Computed values

Q: What does AM05 give for TaIrSn in F-43m?
A: The mean electron mass is 0.27 electron masses.

Q: What does mBEEF give for Na₂RaSnSe₄ in I4̄2m?
A: The mean electron mass is 0.35 electron masses.

Q: What does r2SCAN meta-GGA give for BeZnPbTe₃ in Cc?
A: The mean electron mass is 0.37 electron masses.

Task: estimate the DFT-LDA result for Ca2Cu4Te3Se in Cm.
Answer: mean electron mass 0.15 electron masses

Q: What does DFT (PBEsol) give for Sc₃Y₂GaN₆ in P3m1 (remark: doubtful: two programs disagree under PBEsol)?
A: The mean electron mass is 0.50 electron masses.

Task: estimate the r2SCAN meta-GGA result for NaLiTa₂S₄ in P3̄m1.
Answer: mean electron mass 0.53 electron masses

Q: What does AM05 give for Li₂LuBiTe₄ in P2/m (remark: doubtful)?
A: The mean electron mass is 0.23 electron masses.

Task: estimate the HSE06 hybrid DFT result for AlRhF₆ in R3̄.
Answer: mean electron mass 2.74 electron masses

Task: estimate the WC result for NaPtPO₄ in I4/mcm (remark: doubtful).
Answer: mean electron mass 1.83 electron masses

Q: What does mBJ give for ordered Mg₀.₂₅Zn₀.₇₅Se in Pmm2?
A: The mean electron mass is 0.21 electron masses.

Task: estimate the PBEsol+D3(BJ) result for Hg₂SiSeS₃ in P1.
Answer: mean electron mass 0.19 electron masses

Task: estimate the DFT-LDA result for YInCO in P6₃mc.
Answer: mean electron mass 0.29 electron masses

Q: What does DFT (PBEsol) give for KBSiS4 in I-4?
A: The mean electron mass is 0.80 electron masses.

Task: estimate the DFT (PBEsol) result for KCuS in Cmcm.
Answer: mean electron mass 0.51 electron masses

Q: What does DFT-LDA give for NaAg₂BiBr₃Cl₃ in P1?
A: The mean electron mass is 0.88 electron masses.

Task: estimate the rVV10 result for Y₄Se₃SCl₄ in Fmm2 (remark: doubtful).
Answer: mean electron mass 0.68 electron masses

Task: estimate the DFT-LDA result for Au₃TaSeTe₃ in R3m.
Answer: mean electron mass 0.37 electron masses

Q: What does optB88-vdW give for Sr₂BiTaO₆ in R3̄ (remark: doubtful)?
A: The mean electron mass is 0.53 electron masses.

Task: estimate the HLE16 result for Na₂TlPO₄ in I4̄2m.
Answer: mean electron mass 0.87 electron masses

Q: What does r2SCAN meta-GGA give for ordered K₁.₅Li₀.₅O in Ibam?
A: The mean electron mass is 0.44 electron masses.

Q: What does DFT (PBEsol) give for ordered Hf₀.₇₅Zr₀.₂₅O₂ in P4̄3m?
A: The mean electron mass is 0.96 electron masses.

Task: estimate the r2SCAN+SOC result for Rb₂AgBi in Cmcm.
Answer: mean electron mass 0.18 electron masses

Task: estimate the TASK result for ScIn₅N₆ in P4̄m2.
Answer: mean electron mass 0.13 electron masses

Q: What does DFT-LDA give for Mg₂PbSe₄ in I4̄2m (remark: doubtful: the gap is so narrow that the bands may be inverted)?
A: The mean electron mass is 0.06 electron masses.